Simulation summary

When the gas-phase reaction CaCp2 → CaCp + Cp is calculated with ωB97M-V//PBE0-D3(BJ) (remark: not checked against measurements), the bond dissociation enthalpy at 298 K is 401.7 kJ/mol, the Gibbs energy of reaction at 298 K and 1 bar is 347 kJ/mol, the Gibbs energy of reaction at 500 K and 1 bar is 308 kJ/mol and the Gibbs energy of reaction at 700 K and 1 bar is 270 kJ/mol.
We ran transition-state theory on CCSD(T)//PBE0-D3(BJ) on the gas-phase reaction Te(SiMe3)2 + NH3 → Te(SiMe3)(NH2) + SiHMe3 (remark: not checked against measurements; the barrier from the reactants' complex may be much higher) and found that its log10 of the rate per molecule in s⁻¹ under 100 Pa of the co-reactant (200 °C) is -31.7, its log10 of the rate per molecule in s⁻¹ under 100 Pa of the co-reactant (300 °C) is -25.6 and its log10 of the rate per molecule in s⁻¹ under 100 Pa of the co-reactant (400 °C) is -21.3.
We ran r²SCAN on an In atom (bonded to 6 O; to 5 O without the defect; 2.73 Å from the defect) at interstitial H (charge -1; as a hydroxyl; nearest metals In at 2.7 Å, In at 2.7 Å, In at 3.0 Å, In at 3.3 Å and In at 3.5 Å) in non-crystalline In–Ga–Zn oxide with [In]:[Ga]:[Zn] = 3:1:1 (remark: such values missed their lab check, which had only other elements; a learned potential made the glass; it may ionize in a larger cell; metals trap two of the electrons, and in HSE06 such forms are almost never as stable as charge +1; the sign means little, as η is near 1) and found that its quadrupole coupling C_Q of ¹¹⁵In is 236 MHz and its field-gradient asymmetry η is 0.98.
When the reaction Ir(s) + O2(g) → IrO2(s) is calculated with RPBE//rev-vdW-DF2 (remark: not checked against measurements), the electronic reaction energy is -1.80 eV, the reaction free energy with each gas at 1 bar (200 °C) is -0.80 eV, the reaction free energy with each gas at 1 bar (300 °C) is -0.61 eV and the reaction free energy with each gas at 1 bar (400 °C) is -0.41 eV.